compound & space group & case & method & remark & result \\
\hline
amorphous In-Ga-O with In:Ga = 1:5 & - & O atom (bonded to 2 Ga at 1.82 Å), melt-quench model no. 4, without defects & HSE06 on r2SCAN geometries & such values missed their lab check; a learned potential made the glass & quadrupole coupling C_Q of ¹⁷O -6.63 MHz \\
beta-Ga$_2$O$_3$ & - & nitrogen on the oxygen site next to lithium on the gallium site, charge +2, spin 1/2, on the Ga site with 4 O at a mean 1.84 Å and the O site with 3 Ga at a mean 1.87 Å, about C1 symmetry, nucleus: N with 2 O at 1.33 to 1.34 Å, 1 Ga at 2.06 Å and 1 Li at 2.15 Å, part of the defect and with the most spin & PBEsol on HSE06 geometries & - & isotropic ¹⁴N hyperfine coupling a 26.8 MHz; axial ¹⁴N hyperfine coupling b (A∥ = a + 2b) 29.9 MHz; quadrupole coupling eQVzz/h of ¹⁴N 4.38 MHz; net spin on the atom (in its Voronoi cell) 0.498 electrons \\
ordered Mg$_{0.75}$Cd$_{0.25}$Te & P-43m & nitrogen on the tellurium site, alloy with an ordered atomic arrangement & DD-RSH-CAM & spin-orbit coupling matters here, and is left out; a lower state may be missing; this method missed its lab check & transition level above valence band (+1/0) 0.31 eV; transition level below conduction band (+1/0) 3.05 eV; transition level above valence band (0/-1) 0.90 eV; transition level below conduction band (0/-1) 2.46 eV \\
SiHCl$_3$* → SiCl$_3$* + H*, Co/Si-terminated CoSi(100), 1.3 iPr-amd nm⁻² precoverage & - & 1.56 nm² cell, iPr-amd: N,N'-diisopropylacetamidinate & rev-vdW-DF2 & - & Si-H distance in the transition state (breaking bond) 1.68 Å; magnitude of the transition state's imaginary frequency (rigid slab) 580 cm-1; net Bader charge on the adsorbate in the transition state -0.39 e; zero-point correction to the forward barrier -0.12 eV \\